DFT results

compound & space group & theory & result \\
\hline
AgFe4Zr5 & P4/mmm & r2SCAN meta-GGA & electrons per atom (filled shells, Zr 4d) 3.2; band centre from the Fermi level (filled shells, Zr 4d) -2.06 eV; electrons per atom (filled shells, Fe 3d) 6.9; band centre from the Fermi level (filled shells, Fe 3d) -1.66 eV; electrons per atom (filled shells, Ag 4d) 9.7; band centre from the Fermi level (filled shells, Ag 4d) -5.39 eV \\
Ag2InO4Y & P-3m1 & r2SCAN meta-GGA & electrons per atom (filled shells, Ag 4d) 9.7; band centre from the valence band top (filled shells, Ag 4d) -2.61 eV; electrons per atom (filled shells, Y 4d) 1.2; band centre from the valence band top (filled shells, Y 4d) -3.05 eV; electrons per atom (filled shells, In 5s) 0.6; band centre from the valence band top (filled shells, In 5s) -5.33 eV \\
NaSbSn & P6_3mc & r²SCAN+rVV10 & electrons per atom (filled shells, Sn 5s) 1.6; band centre from the Fermi level (filled shells, Sn 5s) -7.28 eV; electrons per atom (filled shells, Sn 5p) 2.6; band centre from the Fermi level (filled shells, Sn 5p) -2.97 eV; electrons per atom (filled shells, Sb 5s) 1.7; band centre from the Fermi level (filled shells, Sb 5s) -9.58 eV \\
C2H4K2N8O2 & P2_1/c & r²SCAN+rVV10 & electrons per atom (filled shells, K 3p) 6.0; band centre from the valence band top (filled shells, K 3p) -11.31 eV; electrons per atom (filled shells, C 2p) 2.5; band centre from the valence band top (filled shells, C 2p) -5.83 eV; electrons per atom (filled shells, O 2p) 5.1; band centre from the valence band top (filled shells, O 2p) -3.17 eV \\
O14Te2Tl2U3 & P-1 & r2SCAN meta-GGA & electrons per atom (filled shells, U 5f) 2.5; band centre from the valence band top (filled shells, U 5f) -1.86 eV; electrons per atom (filled shells, Te 5s) 1.3; band centre from the valence band top (filled shells, Te 5s) -8.13 eV; electrons per atom (filled shells, Te 5p) 1.9; band centre from the valence band top (filled shells, Te 5p) -4.16 eV \\
KCdSbSe3 & P21/m & r²SCAN+rVV10 & electrons per atom (filled shells, K 3p) 6.0; band centre from the valence band top (filled shells, K 3p) -13.52 eV; electrons per atom (filled shells, Cd 4d) 10; band centre from the valence band top (filled shells, Cd 4d) -8.02 eV; electrons per atom (filled shells, Sb 5s) 1.9; band centre from the valence band top (filled shells, Sb 5s) -7.92 eV \\
cubic Ge2O7Yb2 & - & r2SCAN meta-GGA & electrons per atom (filled shells, Yb 5d) 1.1; band centre from the valence band top (filled shells, Yb 5d) -3.31 eV; electrons per atom (filled shells, Yb 4f) 13.1; band centre from the valence band top (filled shells, Yb 4f) -1.33 eV; electrons per atom (filled shells, Ge 4s) 0.6; band centre from the valence band top (filled shells, Ge 4s) -7.67 eV \\
BaF12Sb2 & P-1 & r²SCAN+rVV10 & electrons per atom (filled shells, F 2p) 5.6; band centre from the valence band top (filled shells, F 2p) -1.41 eV \\
Ge6Np4Ru7 & Im-3m & r2SCAN meta-GGA & electrons per atom (filled shells, Ge 4s) 1.2; band centre from the Fermi level (filled shells, Ge 4s) -9.09 eV; electrons per atom (filled shells, Ge 4p) 2.6; band centre from the Fermi level (filled shells, Ge 4p) -3.30 eV \\
NpBr3·6H2O & P2/c & r²SCAN+rVV10 & electrons per atom (filled shells, H 1s) 0.4; band centre from the valence band top (filled shells, H 1s) -9.40 eV; electrons per atom (filled shells, Br 4p) 5.5; band centre from the valence band top (filled shells, Br 4p) -3.20 eV \\
As2Ba2EuO8 & R-3m & r2SCAN meta-GGA & electrons per atom (filled shells, As 4s) 0.5; band centre from the valence band top (filled shells, As 4s) -11.93 eV; electrons per atom (filled shells, As 4p) 1.2; band centre from the valence band top (filled shells, As 4p) -8.56 eV; electrons per atom (filled shells, O 2p) 4.9; band centre from the valence band top (filled shells, O 2p) -6.26 eV \\
Cl2INa5O4 & Amm2 & r2SCAN meta-GGA & electrons per atom (filled shells, I 5p) 2.3; band centre from the valence band top (filled shells, I 5p) -5.18 eV; electrons per atom (filled shells, Cl 3p) 5.8; band centre from the valence band top (filled shells, Cl 3p) -1.99 eV; electrons per atom (filled shells, O 2p) 5.1; band centre from the valence band top (filled shells, O 2p) -1.99 eV \\
Al3BaPd & Cmcm & r2SCAN meta-GGA & electrons per atom (filled shells, Ba 5p) 5.9; band centre from the Fermi level (filled shells, Ba 5p) -13.03 eV; electrons per atom (filled shells, Pd 4d) 9.4; band centre from the Fermi level (filled shells, Pd 4d) -3.23 eV; electrons per atom (filled shells, Al 3p) 2.3; band centre from the Fermi level (filled shells, Al 3p) -2.48 eV \\
FeLi7N4 & P2_1/m & r2SCAN meta-GGA & electrons per atom (filled shells, Fe 3d) 6.0; band centre from the Fermi level (filled shells, Fe 3d) -4.64 eV; electrons per atom (filled shells, N 2p) 4.6; band centre from the Fermi level (filled shells, N 2p) -3.28 eV \\
La2PtTe & R3m & r²SCAN+rVV10 & electrons per atom (filled shells, La 5d) 2.0; band centre from the Fermi level (filled shells, La 5d) -2.74 eV; electrons per atom (filled shells, La 4f) 0.2; band centre from the Fermi level (filled shells, La 4f) -2.65 eV; electrons per atom (filled shells, Pt 5d) 8.9; band centre from the Fermi level (filled shells, Pt 5d) -3.73 eV \\
Ag2CuGaSe4 & I-4 & r2SCAN meta-GGA & electrons per atom (filled shells, Ga 4p) 1.7; electrons per atom (filled shells, Se 4p) 4.6; band centre from the Fermi level (filled shells, Se 4p) -2.87 eV \\
Nb10Ga6C & P-31m & r2SCAN meta-GGA & electrons per atom (filled shells, Nb 4d) 4.2; band centre from the Fermi level (filled shells, Nb 4d) -2.09 eV; electrons per atom (filled shells, Ga 4s) 1.0; band centre from the Fermi level (filled shells, Ga 4s) -6.82 eV; electrons per atom (filled shells, Ga 4p) 2.3; band centre from the Fermi level (filled shells, Ga 4p) -2.48 eV \\
HfIr2Sn & P6_3/mmc & r2SCAN meta-GGA & electrons per atom (filled shells, Sn 5p) 2.7; band centre from the Fermi level (filled shells, Sn 5p) -4.26 eV \\
Ru2SiTi & P4/mmm & r2SCAN meta-GGA & electrons per atom (filled shells, Ru 4d) 7.5; band centre from the Fermi level (filled shells, Ru 4d) -3.40 eV; electrons per atom (filled shells, Ti 3d) 2.8; band centre from the Fermi level (filled shells, Ti 3d) -3.36 eV; electrons per atom (filled shells, Si 3p) 2.8; band centre from the Fermi level (filled shells, Si 3p) -4.98 eV \\
AsGeS2Th4 & P2/m & r²SCAN+rVV10 & electrons per atom (filled shells, S 3p) 4.3; band centre from the Fermi level (filled shells, S 3p) -5.26 eV \\
Ni3Rh2Te8 & C2/m & r2SCAN meta-GGA & electrons per atom (filled shells, Ni 3d) 8.9; band centre from the Fermi level (filled shells, Ni 3d) -2.37 eV; electrons per atom (filled shells, Rh 4d) 8.4; band centre from the Fermi level (filled shells, Rh 4d) -2.85 eV; electrons per atom (filled shells, Te 5s) 1.9; band centre from the Fermi level (filled shells, Te 5s) -11.96 eV \\
C20H13NO2 & P2_1 & r²SCAN+rVV10 & electrons per atom (filled shells, N 2p) 3.5; band centre from the valence band top (filled shells, N 2p) -3.27 eV \\
Cr4CuSe8V & F-43m & r2SCAN meta-GGA & electrons per atom (filled shells, Cu 3d) 9.7; band centre from the valence band top (filled shells, Cu 3d) -1.90 eV; electrons per atom (filled shells, Cr 3d) 4.7; band centre from the valence band top (filled shells, Cr 3d) -2.36 eV; electrons per atom (filled shells, V 3d) 3.6; band centre from the valence band top (filled shells, V 3d) -1.95 eV \\
CeCl6U & P-6 & r²SCAN+U & electrons per atom (filled shells, Cl 3p) 5.4; band centre from the valence band top (filled shells, Cl 3p) -4.02 eV \\